Simulation summary

cubic Ca3InO (space group Pm-3m), at p = 6 GPa
functional: LDA
density of states within about 0.2 eV of the Fermi level: 0.775 states/eV per atom

ZnPt2In (space group Cmcm)
functional: r2SCAN
formation energy: -0.5 eV per atom

trigonal Ag3PO4 (space group P-3m1)
functional: r2SCAN
theoretical smallest direct gap: 1.157 eV

triclinic SbSeH (space group P-1)
functional: rVV10
density: 4.814 g/cm³
mean distance to the nearest neighbour: 2.124 Å
lattice constant a: 3.814 Å
lattice constant b: 5.501 Å
lattice constant c: 7.024 Å
mean distance from the Sb site to its first shell of neighbours: 2.919 Å

trigonal BaInGeH (space group P3m1)
functional: WC
remark: doubtful: the gap is so narrow that the bands may be inverted
mean electron effective mass: 0.04 electron masses

monoclinic BaBeSiO4 (space group Cm)
functional: HSE06+BSE
binding energy of the lowest direct exciton: 0.706 eV
refractive index at 589 nm with excitons: 1.785

rhombohedral ordered Mg0.4Zn0.6 (space group R-3m)
functional: PET-OMat-S (machine-learned potential)
volume: 18 Å³ per atom

tetragonal Tl3Cd2Cl7 (space group I4/mmm)
functional: HISS+SOC
mean electron effective mass: 0.44 electron masses